Crystal; Theory; Remark; log10 per-collision reaction probability (upper bound, 100 °C, high-pressure limit); log10 per-collision reaction probability (upper bound, 200 °C, high-pressure limit); log10 per-collision reaction probability (upper bound, 300 °C, high-pressure limit); log10 per-collision reaction probability (upper bound, 400 °C, high-pressure limit)
reaction of In(OH)Cl2 with H2O to form In(OH)2Cl and HCl in the gas phase; collision-limit rate theory on ωB97M-V//ωB97X-D3(BJ); "this method missed its lab check on rates; no saddle was found, and the real rate may be far lower"; -11.8; -9.4; -7.8; -6.7
gas-phase protolysis ScCp2Cl + CH3CH2OH → Sc(CH3CH2O)Cp2 + HCl; collision-limit rate theory on ωB97M-V//ωB97X-D3(BJ); "this method missed its lab check on rates; no saddle was found, and the real rate may be far lower"; -8.8; -7.4; -6.5; -5.8